Computed values

Calculations on orthorhombic Hg3PbSTe3 (space group Pmm2) with GGA-PBEsol yield an enthalpy of formation of -0.14 eV per atom.
With optB88-vdW, we obtain for AgPd2Zn (space group P4/mmm) (started as Cmmm) an enthalpy of formation of -0.28 eV per atom.
Calculations on orthorhombic As4Bi5Te (space group Immm) with r²SCAN yield an enthalpy of formation of 0.01 eV per atom.
With PET-OMat-S (machine-learned potential), we obtain for monoclinic Hg2MgS3 (space group Cm) an enthalpy of formation of -0.55 eV per atom.
With HSE, we obtain for Sc10FeRu (space group P-1) an enthalpy of formation of -0.10 eV per atom.
Calculations on trigonal AlAs2Ga2N (space group P3m1) with r²SCAN yield an enthalpy of formation of -0.30 eV per atom.
Calculations on trigonal AlCo8Ti3 (space group P3m1) with r²SCAN (remark: doubtful) yield an enthalpy of formation of -0.27 eV per atom.
Calculations on rhombohedral Co2Cu2Ni3 (space group R3m) with SevenNet-l3i5 (machine-learned potential) yield an enthalpy of formation of 0.01 eV per atom.
Calculations on tetragonal Al3La2Ni4Si (space group P-4m2) with HSE (remark: doubtful: it includes the strain energy of another functional's geometry) yield an enthalpy of formation of -0.60 eV per atom.
With vdW-DF-cx, we obtain for Re4Fe2PtCo3 (space group P4mm) (remark: doubtful: it includes the strain energy of another functional's geometry) an enthalpy of formation of 0.16 eV per atom.
Calculations on trigonal CN4Ta3Zr2 (space group P3m1) with r²SCAN yield an enthalpy of formation of -1.16 eV per atom.
With LDA, we obtain for hexagonal CrS (space group P63/mmc) (remark: not the ground state; doubtful: it relaxed to a cell whose proportions differ from the given one's by over 8%) an enthalpy of formation of -0.58 eV per atom. Experiment gives CrS (phase not stated) a formation enthalpy of -150.5 kJ/mol, or -0.7799 eV/atom (298.15 K).